Calculations on ordered In0.75Al0.25As (Cmmm, #65) with SCAN+rVV10 yield a computed band gap of 0.00 eV.
Calculations on Au2 Cd1 Ge1 S4 (Pmn21, #31) (+0.8% biaxial strain in the (100) plane) with WC yield a computed band gap of 1.08 eV.
With Hartree-Fock, we obtain for B2 P1 Sb1 (I-42d, #122) (on the lattice of B2PAs) a computed band gap of 6.95 eV.
With GGA-PBEsol, we obtain for CaMnF6 (P312) a computed band gap of 2.33 eV.
With DD-RSH-CAM, we obtain for Cu3 Nb1 Se1 Te3 (R3m, #160) a computed band gap of 1.51 eV.
With HISS, we obtain for Bi3 S4 (R-3m, #166) (-1.6% biaxial strain in the (0001) plane) a computed band gap of 0.00 eV.
With HSE06+D3(BJ), we obtain for C16H22S8 (P-1, #2) (remark: doubtful: the cell isn't fully relaxed) a computed band gap of 1.84 eV.
Calculations on FeTe (P63/mmc) with r²SCAN+SOC yield a computed band gap of 0.00 eV.